First-principles data

We ran DFT (PBEsol) on intermetallic TiNbCo4 [Pmma] and found that its formation energy is -0.24 eV per atom.

When MgMnGe2N4 [Cm] is calculated with DFT-LDA (remark: not the ground state; doubtful: it includes the strain energy of another functional's geometry), the formation energy is -0.26 eV per atom.